crystal	symmetry	case	functional	remark	result
H-covered Si$_{0.5}$Ge$_{0.5}$(100) surface (2×1, 1 H on each dimer atom)	-	etch step (*Ge)2Si(OH)2 + H2O(g) + H2O(g) → (*Ge)Si(OH)3 + *GeH + H2O(g) (H2O breaking the Si-Ge back bond, with a second H2O as the proton's relay; once the site has reacted with 1 H2O), cleavage of the 2.38 Å bond of the Si initially coordinated by O at 1.64 and 1.65 Å and Ge at 2.38 and 2.39 Å, cell area 1.22 nm²	r2SCAN+rVV10	one random arrangement of the alloy	ΔE$_{ZPE}$ (coadsorption of both molecules, before reaction) 0.21 eV; ZPVE term in ΔE$_{r}$ (sep. reactants → sep. products) 0.01 eV
amorphous In-Ga-Zn oxide (In:Ga:Zn = 4:1:1)	-	Zn atom (neighbours O at 1.92, 1.97, 2.03 and 2.44 Å; nearest metal Zn at 2.84 Å; 3.95 Å from the defect) at an O vacancy (charge +2; the missing O was bonded to 3 In and 1 Ga; nearest metals Ga at 1.6 Å, In at 2.1 Å, In at 2.5 Å, In at 2.8 Å and In at 3.3 Å)	r2SCAN meta-GGA	not checked against measurements; a learned potential made the glass; without the cell's charged background, about 0.2 eV higher per unit of positive charge; with the core hole its sign may differ	ΔE$_{B}$(Zn 1s, initial state) with respect to the pristine-film Zn average 0.25 eV; defect-induced initial-state shift in the Zn 1s binding energy of the same atom 0.50 eV
amorphous In-Ga-Zn oxide (In:Ga:Zn = 1:1:4)	-	O atom (bonded to 4 Zn at 1.97 to 2.08 Å), defect-free, quenched sample 1	r2SCAN meta-GGA	such values missed their lab check; a learned potential made the glass	nuclear quadrupole coupling constant C_Q of ¹⁷O -2.51 MHz; electric field gradient asymmetry parameter 0.29
tetragonal (P42/nmc) HfO$_{2}$ co-doped with 12.5 at.% Y and 12.5 at.% Ta (cation basis)	-	zero stress, one Hf$_{24}$Y$_{4}$Ta$_{4}$O$_{64}$ special quasirandom structure (SQS)	r2SCAN+rVV10	not checked against measurements; the tetragonal cell is distorted, and is tetragonal only on average	arithmetic mean of the Voigt and Reuss bulk moduli 207 GPa; shear modulus (Voigt–Reuss–Hill average) 55 GPa
elementary step SiH$_{2}$SiH$_{2}$_ad → 2 SiH$_{2}$_ad on Si-terminated Mo$_{3}$Si(110)	-	-	rev-vdW-DF2	this method missed its lab check; a lower path, on which other bonds change too, may exist	activation barrier relative to the adsorbed reactant 0.71 eV
slab model of the tetragonal HfO$_{2}$ (101) surface (P42/nmc, free-standing, 2 cation layers)	-	indices based on a 3.6 × 3.6 × 5.2 Å unit cell, F substituted for 4 O per 45 Å² on each face, 2 F per O removed	r2SCAN+rVV10	not checked against measurements; the film left that phase as it relaxed, and what it became depends on the search; the phase may yet survive in DFT	mean bond length of F bound to 2 cations (inside the film) 2.18 Å; mean Bader charge of F bound to 2 cations (inside the film) -0.79 e; mean bond length of F bound to 4 cations (inside the film) 2.37 Å; mean Bader charge of F bound to 4 cations (inside the film) -0.80 e
gas-phase dissociation HfCpH3 → HfCpH2 + H	-	-	B2GP-PLYP-D3(BJ)//ωB97X-D3(BJ)	not checked against measurements	dissociation energy at 0 K 3.30 eV
gas-phase dissociative ionization e⁻ + NiF(dmamp) → NiF + dmamp⁺ (rearranged) + 2 e⁻	-	dmamp: 1-dimethylamino-2-methyl-2-propoxo	r2SCAN-D4//ωB97X-D3(BJ)	not checked against measurements; an electronic state is unsure	E$_{th}$ (thermochemical, 0 K) 9.70 eV
H$_{2}$S on wurtzite ZnO(0001) hydroxylated with 5.6 bridging OH per square nanometre	-	molecular adsorption, coverage 0.92 nm⁻²	RPA+rSE@PBEsol//r2SCAN+rVV10	not checked against measurements; probably bound too strongly, as single excitations are large; the slab has an unscreened polarization field; at best metastable, as a reacted form is lower in r2SCAN+rVV10; a bond of the surface opens	adsorption energy, negative when adsorption is favourable -0.41 eV
a parallel bilayer of H-MoTe2 sliding from AbA BcB to AbA CaC stacking	-	under a vertical pressure of 1 GPa, sites lettered from the bottom, anions in capitals	r2SCAN+rVV10	not checked against measurements	2D elastic coefficient C11 for an individual layer 90.9 N/m; 2D elastic coefficient C12 for an individual layer 20.8 N/m
single Mg atom on free-standing graphene with a mono-H-terminated divacancy (4 rim atoms, one H each)	-	-	RPBE on r2SCAN+rVV10 geometries	the same calculation in r2SCAN+rVV10 missed its lab check	depth of the deepest binding site below the free-atom energy (positive if bound) -0.06 eV; energy of the transition state for crossing the sheet, with the free atom as zero 1.92 eV; ΔE$_{min}$ (ref. adatom on pristine sheet) 0.01 eV; transition-state energy of through-layer migration, adatom on the pristine layer as reference 1.87 eV
diffusion of the Si self-interstitial along the metastable form of the coincidence interface of C54 TiSi2(001) with N-terminated wurtzite AlN(000-1)	-	matched at 4:9 surface cells, rotated by 0.1°, AlN strained by 2.5% and 1.9%, with a the shortest axis and c the longest	RPBE	the same calculation in r2SCAN missed its lab check; an idealized interface; the defect's lowest form includes an antisite, and might come apart; the clean interface may be only metastable	segregation energy of the defect from the TiSi$_{2}$ lattice interior (negative = trapped at the boundary) -2.14 eV
N substituting for C in a Ti$_{3}$AlC(001)/monoclinic HfO$_{2}$(001)/Ti$_{3}$AlC(001) stack	-	within the electrode, d = 2.1 Å from interface 1, site with 6 Ti bonds, 7.5×10¹³ cm^-2	DFT (PBEsol)	one site in one model; the oxide holds a little charge at the Fermi level; only its sign was checked against measurements	ΔΦ$_{B}$,n (> 0 when the effective work function increases) 0.00 eV
bcc Mo(001) / fcc Ir(001) junction	-	from bottom to top, interface supercell of 10:13 surface cells, strain no more than 0.8%, close-packed rows 15° off those of the crystal before	PBEsol + Landauer transport	the same calculation in r2SCAN missed its lab check; an idealized interface	resistance-area product 1.33 fΩ m²; mean electron reflection probability for incidence from the lower Mo 60.5 %; average probability that an electron coming from the upper Ir is reflected 74.8 %; areal Landauer conductance 0.5075 ×10¹⁵ S/m²
amorphous In2O3	-	O atom (bonded to 4 In at 2.12 to 2.42 Å), defect-free, quenched sample 3	LAK on r2SCAN geometries	such values missed their lab check; a learned potential made the glass; the sign means little, as η is near 1	nuclear quadrupole coupling constant C_Q of ¹⁷O 2.05 MHz
wurtzite AlN with Zn on 8.33% of the cation sites and Hf on 8.33% of the cation sites	-	stress-free, one quasi-random Al40Zn4Hf4N48 cell, uniform polarization reversal through the layered hexagonal structure	DFT-LDA	not checked against measurements	ferroelectric switching energy barrier 153.4 meV per formula unit; energy of the switched state referenced to the as-built state, dopants staying on the same sites 1.2 meV per formula unit; half the switched polarization along c 126.3 μC/cm2
hydroxylated m-ZrO$_{2}$($\bar{1}$11), bridging OH coverage 4.5 nm⁻²	-	reaction C4H12NSi* + H2O → C4H13NOSi + H* at a full inhibitor layer of bis(dimethylamino)dimethylsilane (bound by SiMe2(NMe2)2 + H* → SiC4H12N* + C2H7N; 2.3 per nm²), in-plane cell area 1.33 nm²	ωB97M-V//r2SCAN+rVV10	r2SCAN+rVV10 missed its lab check on layers' densities and losses; a higher saddle may lie on the way	ΔE‡ (from the adsorbed state) 1.52 eV; energy of the transition state with respect to the separated reactants 0.46 eV
Cu$_{2}$O(100) with a bridging OH density of 5.6 nm⁻², as a model of the native oxide on Cu	-	HfI4 adsorbed, in-plane cell area 1.43 nm²	transition-state theory on optB88-vdW//r2SCAN+rVV10	not checked against measurements; includes a rearrangement of the surface	Arrhenius desorption activation energy of the intact molecule at 250 °C 1.67 eV; log10 of the molecular desorption rate constant in s⁻¹ at 150 °C -2.1; log10 of the molecular desorption rate constant in s⁻¹ at 250 °C 1.8; log10 of the molecular desorption rate constant in s⁻¹ at 350 °C 4.3; log10 of the molecular desorption rate constant in s⁻¹ at 450 °C 6.2
addition of NH$_{3}$ to [Zn(NH$_{3}$)$_{4}$]²⁺ to form [Zn(NH$_{3}$)$_{5}$]²⁺ in aqueous solution	-	-	LC-ωPBE-D3(BJ)/SMD//B3LYP-D4 with no outer waters	the same calculation in ωB97M-V/SMD missed its lab check; the method's mean absolute error on like measurements is 8.8 log units	log K for binding at 25 °C -1.9
monoclinic (P21/c) ZrO2 with uncompensated vacancies on 1.56% of the O sites	-	clamped to the polar phase's (001) plane at 0% biaxial strain, in its own lowest orientation, Zr32O63 cell	r2SCAN+rVV10	not checked against measurements	average clamped static dielectric constant 19.9; clamped out-of-plane static dielectric constant with the long axis normal to the film and the 2-fold axis in-plane 16.4; average high-frequency dielectric constant ε$_{∞}$ 5.11; smallest principal value of ε$_{r}$^S (static) 16.1; intermediate principal static dielectric constant (strain-clamped) 21.3; maximum principal value of the clamped static dielectric tensor (constant strain) 22.4
splitting of chemisorbed CH$_{2}$C(CH$_{2}$)NH$_{2}$ into adsorbed CH$_{2}$C(CH$_{2}$)NH and a hydrogen adatom on Si-terminated NiSi$_{2}$(111)	-	-	rev-vdW-DF2	this method missed its lab check	activation barrier relative to the adsorbed reactant 0.79 eV
dissociative electron attachment to gas-phase SbOCl$_{3}$ yielding Cl⁻ and SbOCl$_{2}$	-	-	ωB97M-V//ωB97X-D3(BJ)	not checked against measurements	E$_{th}$ (thermochemical, 0 K) -1.01 eV
neutral N atom interacting with a neutral Te atom in vacuum	-	sign convention: + for a positive Te end, state: lowest found	scalar-relativistic r2SCAN	-	dipole moment μ at an interatomic distance of 0.45 Å 2.21 D; dipole moment μ at an interatomic distance of 0.5 Å 2.36 D; dipole moment μ at an interatomic distance of 0.6 Å 1.88 D; dipole moment μ at an interatomic distance of 0.7 Å -1.88 D; dipole moment μ at an interatomic distance of 0.8 Å -2.08 D; dipole moment μ at an interatomic distance of 0.9 Å -1.97 D
α-Ga$_{2}$O$_{3}$	R$\bar{3}$c, #167	Ga-site Mg ($\mathrm{Mg_{Ga}}$), direction-averaged, q = -1, n$_{def}$ = 1e20 cm⁻³, carrier-phonon scattering not included	PBEsol (partly with r2SCAN force constants) + T-matrix and Boltzmann transport	the same calculation in r2SCAN missed its lab check on dopants that give free carriers; the defect's scattering is probably a little low	drop in κ$_{lat}$ at T = 300 K 3.2 %; defect contribution to the thermal resistivity at 300 K 2.2 m K/kW
cyclo[CH(O)CHCHCHCHCH]* → C$_{6}$H$_{6}$* + O* on Rh(211)	-	-	r2SCAN+rVV10//rev-vdW-DF2	the same calculation in rev-vdW-DF2 missed its lab check; the slab's lower magnetic state isn't used	activation barrier relative to the adsorbed reactant 0.65 eV
clean tungsten (110) surface	-	1,2-ethanedithiol adsorbed, A = 1.13 nm², P = 10 Pa	transition-state theory on optB88-vdW//r2SCAN+rVV10	not checked against measurements	log10 of the equilibrium fractional coverage of the molecular (non-dissociated) precursor state at 250 °C, ignoring its reactions 0.0
a-InGaZnO$_{4}$ cooled at a rate of 3 × 10¹² K/s	-	O atom (bonded to 1 In, 1 Ga and 2 Zn; 2.89 Å from the defect) at an O vacancy holding one H (charge -1; as H on metal; the missing O was bonded to 1 Ga and 2 Zn; nearest metals Ga at 1.8 Å, Zn at 2.0 Å, Zn at 2.7 Å, Ga at 3.0 Å and Ga at 3.3 Å)	r2SCAN meta-GGA	such values missed their lab check; a learned potential made the glass; metals trap two of the electrons, and in HSE06 such forms are almost never as stable as charge +1; includes a lasting rearrangement of the glass	nuclear quadrupole coupling constant C_Q of ¹⁷O -2.30 MHz; electric field gradient asymmetry parameter 0.41
reaction YCl$_{3}$(NH$_{3}$)(g) + e⁻ → YCl$_{2}$(NH$_{3}$)⁺(g) + Cl⁻(g) + e⁻	-	-	ωB97M-V//ωB97X-D3(BJ)	not checked against measurements	E$_{th}$ (thermochemical, 0 K) 7.69 eV
clean ruthenium (0001) surface	-	reaction [C4H9S]* + HfCp(NMe2)3 → NMe2* + [C4H9S]Hf(C5H5)(NMe2)2 (HfCp(NMe2)3 = (cyclopentadienyl)tris(dimethylamido)hafnium) at a full inhibitor layer of butanethiol (bound by BuSH → C4H9S* + ½ H2; 5.7 per nm²), less one molecule per cell,, A = 1.57 nm², P = 10 Pa	transition-state theory on r2SCAN+rVV10	not checked against measurements; from a constrained structure, not a true saddle; with estimated vibrations	log10(ν / s⁻¹) of the reaction out of the adsorbed state at 250 °C 8.4; log10 of the forward rate constant from the adsorbed state (s⁻¹) at 250 °C -38.5
amorphous In-Ga-Zn oxide (In:Ga:Zn = 1:1:2)	-	O atom (of a hydroxyl; neighbours Ga at 1.95 Å (which has 4 O), Zn at 2.01 Å (4 O), In at 2.35 Å (5 O); H at 0.981 Å; 0.98 Å from the defect) at interstitial H (charge +1; as a hydroxyl; nearest metals Ga at 2.5 Å, Zn at 2.6 Å, Zn at 2.6 Å, Ga at 2.7 Å and In at 2.7 Å), 1 eV broadening, energy scale calibrated to ZnO's measured peak	r2SCAN with half a core hole	not checked against measurements; a learned potential made the glass	O K-edge XAS peak cross-section (1st of 2 peaks) 0.78 Mb; X-ray absorption cross-section σ at the 2nd of 2 O K-edge peaks 1.85 Mb
SiH$_{2}$⁻ formation by electron attachment to gas-phase SiH$_{2}$Br with loss of a neutral bromine atom	-	-	B2GP-PLYP-D3(BJ)//ωB97X-D3(BJ)	not checked against measurements	E$_{th}$ (thermochemical, 0 K) 2.02 eV
amorphous SiO2 with 2.1 OSiMe3 and 2.1 OH per nm²	-	etch step (*O)3Si(OH) + H2O(g) → (*O)2Si(OH)2 + *OH (H2O breaking the Si-O back bond), at the Si that starts bonded to O at 1.60, O at 1.61, O at 1.62 and O at 1.65 Å, whose 1.65 Å bond breaks, 1.45 nm² cell	r2SCAN+rVV10	one patch of a glass that a learned potential made; one site of one small amorphous model	Si-O distance at the transition state (a bond that the reaction forms) 1.71 Å; O-H distance at the transition state (a bond that the reaction forms) 1.95 Å; scissile O–H bond length in the transition structure 1.00 Å; scissile Si–O bond length in the transition structure 2.64 Å; lower bound on the wavenumber of the unstable (imaginary) mode at the TS 291 cm⁻¹